DFT results

DFT (PBEsol) run on D022 NbPd3 in I4/mmm, Cd substituting for Nb, 20% Cd finished: density of states within about 0.4 eV of the Fermi level = 0.547 states/eV per atom
WC run on BaAuO2 in C2/m finished: density of states within about 0.4 eV of the Fermi level = 1.035 states/eV per atom
HSE06 hybrid DFT run on tetragonal Ga5Mg2 in I4/mmm, no. 139, V_{Ga}^{×} defect (8-fold site), supercell size: 28 atoms finished: density of states within about 0.4 eV of the Fermi level = 0.264 states/eV per atom
TM run on orthorhombic RhCa3 in Pnma, no. 62 finished: density of states within about 0.4 eV of the Fermi level = 0.582 states/eV per atom
DFT-LDA run on tetragonal Ga2Pd7Sc in I4/mmm, no. 139, Li_{Pd} defect (4-fold site), dopant: Li, 14.3% finished: density of states within about 0.4 eV of the Fermi level = 0.339 states/eV per atom
DFT (PBEsol) run on TaPt6Ga in P4/mmm, neutral Pt vacancy (next to 4 Ga and 8 Pt), 32-atom cell finished: density of states within about 0.4 eV of the Fermi level = 0.338 states/eV per atom
DFT (PBEsol) run on hexagonal Cu9Co4Ru in P-6m2, no. 187, Ag_{Cu} defect (site 4 of 5), dopant: Ag, 3.7% finished: density of states within about 0.4 eV of the Fermi level = 0.853 states/eV per atom, spin polarisation near the Fermi level = -45.95 %, net spin moment of the cell = 18.53 μB, largest spin moment on one atom = 1.648 μB
HSE06 hybrid DFT run on trigonal WTaGe in P31m, no. 157, Nb_{Ta} defect, 1/9 substitution finished: density of states within about 0.4 eV of the Fermi level = 0.288 states/eV per atom
vdW-DF3-opt1 run on rhombohedral TaS2 (tantalum disulphide) in R-3m, no. 166, Sc_{Ta} defect, dopant: Sc, 14.3% (remark: doubtful: the cells may differ in a second way, such as a distortion that only some of them made, so their differences needn't come from the stated change) finished: density of states within about 0.4 eV of the Fermi level = 0.338 states/eV per atom
DFT (PBEsol) run on rhombohedral Nb3TiC3 in R3m, no. 160 finished: density of states within about 0.4 eV of the Fermi level = 0.471 states/eV per atom
r²SCAN+SOC run on tetragonal Al3Au4Sr2Ge in P-4m2, no. 115, V_{Al}^{×} defect (4-fold site), supercell size: 40 atoms finished: density of states within about 0.4 eV of the Fermi level = 0.388 states/eV per atom
OFR2 run on tetragonal NiIrBaSi2 in I-4m2, no. 119 finished: density of states within about 0.4 eV of the Fermi level = 0.537 states/eV per atom
BEEF-vdW run on La4PoTe3 in Pm-3m finished: density of states within about 0.4 eV of the Fermi level = 0.948 states/eV per atom, energy of mixing from LaPo and LaTe in the Fm-3m structure = 6.309 meV/atom
HSE06 hybrid DFT run on trigonal Al6CoSi2 in P31m, no. 157, In_{Si} defect, 1/12 substitution finished: density of states within about 0.4 eV of the Fermi level = 0.198 states/eV per atom
HSE06 hybrid DFT run on Mg3ZrIr4 in P4/mmm, neutral Mg-on-Ir antisite, 32-atom cell finished: density of states within about 0.4 eV of the Fermi level = 0.240 states/eV per atom
r2SCAN meta-GGA run on trigonal WTaN2 in P3m1, no. 156, Se_{N} defect (next to 4 W), dopant: Se, 25% finished: density of states within about 0.4 eV of the Fermi level = 0.395 states/eV per atom
HSE06 hybrid DFT run on cubic PtScRa2O6 in Fm-3m, no. 225 finished: density of states within about 0.4 eV of the Fermi level = 0.526 states/eV per atom
optB86b-vdW run on hexagonal NbSe2 (niobium(IV) selenide) in P63/mmc, no. 194 finished: density of states within about 0.4 eV of the Fermi level = 0.632 states/eV per atom
MS-PBEl run on trigonal Mo2Ti2S5Te3 in P3m1, no. 156 finished: density of states within about 0.4 eV of the Fermi level = 0.412 states/eV per atom
r²SCAN+rVV10 run on rhombohedral Sb3Se2 in R-3m, no. 166, S_{Se} defect, 1/14 substitution finished: density of states within about 0.4 eV of the Fermi level = 0.491 states/eV per atom
HSE06 hybrid DFT run on trigonal Al2YbGe2 in P-3m1, no. 164, Al_{i}^{×} defect, supercell size: 30 atoms (remark: doubtful) finished: density of states within about 0.4 eV of the Fermi level = 0.156 states/eV per atom
HISS run on orthorhombic Al6Rh5Ru in Immm, no. 71 finished: density of states within about 0.4 eV of the Fermi level = 0.109 states/eV per atom
HSEsol run on monoclinic Ga2AuMg2 in C2/m, no. 12, Hg_{Au} defect, 1/6 substitution finished: density of states within about 0.4 eV of the Fermi level = 0.261 states/eV per atom
DFT (PBEsol) run on monoclinic W3MoSb6 in Cm, no. 8 finished: density of states within about 0.4 eV of the Fermi level = 0.493 states/eV per atom, energy of mixing from Mo2Sb3 and W2Sb3 in the C2/m structure = 0.054 meV/atom